Calculated properties

Q: What does DFT-HSE06 give for the (001) surface plane of MgH2OCl2 (space group Pnma, no. 62) (5.6 Å film)?
A: The distance between the film's outermost nuclei is 6.072 Å and the shortest distance between two atoms is 0.960 Å.

Q: What does DFT-HSE06 give for the (100) surface of Rb2PdH4 (space group I4/mmm) (9.0 Å film)?
A: The distance between the film's outermost nuclei is 8.205 Å and the shortest distance between two atoms is 1.628 Å.

Q: What does DFT-HSE06 give for the (110) surface of Fr5HF4 (space group I4/m) (13.7 Å film)?
A: The distance between the film's outermost nuclei is 12.71 Å and the shortest distance between two atoms is 2.840 Å.

Task: estimate the DFT-r2SCAN result for the (100) surface plane of VNa3Br6 (space group C2, no. 5) (10.1 Å film) (remark: doubtful: the cells may differ in a second way, such as a distortion that only some of them made, so their differences needn't come from the stated change).
Answer: distance between the film's outermost nuclei 11.23 Å

Q: What does DFT-PBEsol give for the (100) surface of LiCe2O3H (space group Immm) (5.2 Å film)?
A: The distance between the film's outermost nuclei is 4.386 Å and the shortest distance between two atoms is 1.839 Å.

Q: What does DFT-HSE06 give for the (100) surface plane of Cs3H2F (space group I4/mmm, no. 139) (8.7 Å film)?
A: The distance between the film's outermost nuclei is 6.668 Å and the shortest distance between two atoms is 2.888 Å.

Q: What does DFT-HSE06 give for the (11-20) surface plane of Ca2NH (space group R-3m, no. 166) (3.5 Å film)?
A: The distance between the film's outermost nuclei is 1.481 Å and the shortest distance between two atoms is 2.186 Å.

Task: estimate the DFT-r2SCAN result for the (11-20) surface plane of NiPtCoSi3 (space group R3m, no. 160) (5.6 Å film) (remark: doubtful: the cells may differ in a second way, such as a distortion that only some of them made, so their differences needn't come from the stated change).
Answer: distance between the film's outermost nuclei 3.773 Å